DFT results

Na₄Au₂BiSb (Amm2, orthorhombic)
functional: r²SCAN+rVV10
antimony 5s occupation number per atom: 1.7
occupied Sb 5s band center relative to the valence band maximum: -8.89 eV
antimony 5p occupation number per atom: 4.3
occupied Sb 5p band center relative to the valence band maximum: -1.91 eV

V₂F₇ (C2/c, monoclinic)
functional: r²SCAN+U
first-neighbor distance r(V–F): 1.74 Å

Rb₃Ce₂BiTe₆ (C2/m, monoclinic)
functional: r²SCAN+rVV10
spontaneous magnetization: 0.049 T

Zr2PdGa8 (P4/mmm)
functional: r2SCAN
average partial charge on zirconium by Bader partitioning: 1.32 e
average partial charge on palladium by Bader partitioning: -0.92 e
average partial charge on gallium by Bader partitioning: -0.22 e

La₂Pd₅Cu₂Ag (P4/mbm, tetragonal)
functional: r2SCAN
plasma frequency ω_p: 2.57 eV
Fermi velocity v_F (rms): 3.71 ×10⁵ m/s
ρ_0 × λ: 30.3 ×10⁻¹⁶ Ω m²
ħω_p,min: 2.24 eV
ω_p,max: 3.12 eV
ρλ along the most favorable axis: 22.9 ×10⁻¹⁶ Ω m²

CoInSb (F-43m, cubic)
functional: r2SCAN
average Bader volume per Co atom: 14.5 Å³
average Bader volume per In atom: 19.0 Å³
average Bader volume per Sb atom: 25.2 Å³

CsCu₂PdCl₈ (C2/m, monoclinic)
functional: HSE06
computed direct gap E_g^dir: 0.59 eV

La₂Cu₂Al (C2/c, monoclinic)
functional: r2SCAN
main component V_zz of the EFG tensor at La: 8.92 ×10²¹ V/m²
La quadrupolar asymmetry parameter η_Q: 0.81
magnitude of the La quadrupole coupling constant: 44.4 MHz
position of the highest-frequency peak in the lanthanum NQR spectrum: 8.85 MHz
main component V_zz of the EFG tensor at Cu: 6.88 ×10²¹ V/m²
Cu quadrupolar asymmetry parameter η_Q: 0.24

Rb₂CaZn₂O₄ (C2/m, monoclinic)
functional: r2SCAN
average partial charge on rubidium by Bader partitioning: 0.83 e
average partial charge on calcium by Bader partitioning: 1.54 e
average partial charge on zinc by Bader partitioning: 1.16 e
average partial charge on oxygen by Bader partitioning: -1.38 e

LaMgPdGe₂ (I-4m2, tetragonal)
functional: r2SCAN
CIELAB lightness L*: 74
CIE 1976 a* coordinate: -1
yellowness (b*): -2
CIELAB chroma C*: 2

Ag₄ZnGa₄ (I4/mmm, tetragonal)
functional: r2SCAN
average Bader volume per Ag atom: 17.8 Å³
average Bader volume per Zn atom: 14.1 Å³
average Bader volume per Ga atom: 16.3 Å³

MoRuP2 (P63/mmc)
functional: r2SCAN
density of states at the Fermi energy: 0.40 per eV per atom

TaW₃ (P2/m, monoclinic)
functional: r2SCAN
enthalpy of formation: -0.1 eV atom⁻¹

AgBiF4 (I41/amd)
functional: r2SCAN
main component V_zz of the EFG tensor at Ag: 1.54 ×10²¹ V/m²
Ag quadrupolar asymmetry parameter η_Q: 0.00
main component V_zz of the EFG tensor at Bi: -4.04 ×10²¹ V/m²
Bi quadrupolar asymmetry parameter η_Q: 0.00
magnitude of the Bi quadrupole coupling constant: 41.2 MHz
position of the highest-frequency peak in the bismuth NQR spectrum: 6.87 MHz

Sc3Ir4Ga (Pmmm)
functional: r2SCAN
rigidity modulus: 84.4 GPa
E-modulus: 221 GPa
Poisson's ratio σ: 0.31
mass density: 12.8 g/cm³
bulk modulus: 193 GPa
universal elastic anisotropy index: 0.30

LiNpS2 (I41/amd)
functional: r2SCAN
effective valence band density of states (300 K): 3e+19 cm⁻³
VB1–VB2 splitting in the spin channel of the VBM: 0.00 eV
E_VBM − E_VBM(opposite spin): 2.17 eV